{"formula": "In2Te5", "sg": "C2/m", "case": "sheet, 4 layers", "xc": "HSE06+D3", "mean distance to the closest neighbouring atom [Å]": 2.804, "thickness between the outermost atoms [Å]": 24.55, "mean interlayer spacing ⟨d⟩ [Å]": 6.841}
{"formula": "(112̄0)-oriented hexagonal ScLuO₃ surface", "sg": "P6₃/mmc", "case": "5.3-Å-thick slab", "xc": "HSE06 hybrid DFT", "mean distance to the closest neighbouring atom [Å]": 2.043, "z_max − z_min of the slab's atomic positions [Å]": 3.508, "shortest interatomic contact [Å]": 1.930}
{"formula": "LaAu2", "sg": "Imma", "case": "(110) surface, 5.9 Å film", "xc": "r2SCAN meta-GGA", "mean distance to the closest neighbouring atom [Å]": 2.866, "z_max − z_min of the slab's atomic positions [Å]": 5.174, "shortest interatomic contact [Å]": 2.784}
{"formula": "Li2O", "case": "(311) film, about 14 Å thick, with Cu for the outermost Li", "xc": "DFT (PBEsol)", "mean distance to the closest neighbouring atom [Å]": 1.883, "thickness between the outermost atoms [Å]": 14.81, "nearest-neighbour distance from a substitution site to the rest of the slab [Å]": 1.795}